DFT results

## CaZnGe (space group P6̄m2, No. 187)
r2SCAN, for the best-conducting or the mean polarisation results
remark: above a zero of ε1 at 0.56 eV that is too damped to count
lowest plasmon resonance energy (max-conductivity or avg. polarization): 13.36 eV

## ScRh₃H₄ (space group Pm3̄m, No. 221)
DFT-r2SCAN results
mean atomic volume: 8.4 Å³/atom

## Th5IrTe4 (space group C2/m)
r2SCAN+rVV10, from the optical spectrum results
conduction-electron plasma energy: 2.49 eV

## Na₂LiBiO₄ (space group P2/m, No. 10)
DFT-PBEsol results
ρ: 5.64 g cm⁻³

## Hf₉Zr (space group P6̄m2, No. 187)
DFT-r2SCAN results
calculated E_gap: 0.00 eV

## BaZrCl₆ (space group R3̄, No. 148)
DFT-PBEsol results
calculated smallest valence-to-conduction band separation at the same k-point: 3.69 eV

## GeTe (space group Pnma)
r2SCAN+D4 results
electron DOS mass: 0.82 m_0
smallest splitting between the lowest and next conduction bands near the conduction band minimum: 1.27 eV
electron effective mass in the lightest direction: 0.09 m_0
m*_e along the heaviest axis: 2.00 m_0
CB to CB+1 separation ΔE at the CBM k-point: 1.93 eV
hole density-of-states effective mass: 0.57 m_0

## RhZr₂N₂ (space group I4/mmm, No. 139)
DFT-PBEsol results
electron-phonon resistivity at 300 K along the direction of highest conductivity: 10.92 uOhm cm
electrical resistivity anisotropy ratio (max/min): 5.87
electron-phonon resistivity at 77 K in the Ziman approximation: 1.76 uOhm cm
relative temperature coefficient of the electron-phonon resistivity, d(ln ρ)/dT, at 300 K: 0.41 % per K
τ_Drude(300 K): 11.8 fs
plasma frequency (PBEsol): 5.24 eV